crystal & space group & system & method & remark & result \\
\hline
M-YTaO4 & C2/c & (010) surface, 5.5 Å film & PBEsol & doubtful: it includes the strain energy of another functional's geometry & γ_surf 1.56 J/m² \\
tetragonal InGa2Al5N8 & P-42m & cadmium substitutional on aluminum (site 2 of 2), 1 in 10 & PBE & - & energy of substitution 5.77 eV \\
hexagonal CuAl2SiN4 & P-6m2 & neutral antisite aluminum on the copper sublattice, 32-atom cell, from the pure elements & PBEsol & - & energy of formation -3.99 eV \\
triclinic Ga6AsP3N2 & P1 & - & PET-OMat-S (machine-learned potential) & - & formation energy -0.34 eV atom⁻¹ \\